First-principles data

| formula | space group | case | functional | remark | true stress at the onset of the first instability (soft phonon mode) [GPa] | critical engineering tensile strain εc for the first lattice instability [%] |
|---|---|---|---|---|---|---|
| ruthenium metal | Fm-3m | constant hydrostatic P = 8 GPa, tension ∥ [111], other σij relaxed, σ and ε referenced to the state under P alone | DFT-r2SCAN | not checked against measurements; approximate; only a few wavevectors were tested | 24.9 | 4.3 |
| titanium aluminide | P4/mmm | L10 phase, relaxed tension in the [110] direction | DFT-r2SCAN | not checked against measurements; approximate; only a few wavevectors were tested | 8.69 | 7.4 |